Computed values

Crystal	System	Method	Remark	Result
sigma-9 (221)[1-10] symmetric tilt grain boundary in bcc Mo containing Sn	area per solute atom of 0.89 nm²	PBEsol	only its sign in r2SCAN was checked against measurements	free-surface minus interface segregation energy per solute atom (Rice-Wang, negative = embrittling), with the most stable site on either fracture surface -1.71 eV
N at the Σ9 (114)[1-10] symmetric tilt grain boundary in fcc Cu	one solute atom per 1.08 nm²	r2SCAN	only its sign was checked against measurements; the fracture surfaces are metastable	Rice-Wang ΔW_sep per solute, no solute migration to a better surface site after cleavage (< 0 embrittling) -0.27 eV; Δ(2γ_int), solute left at its as-cleaved site -0.04 J m⁻²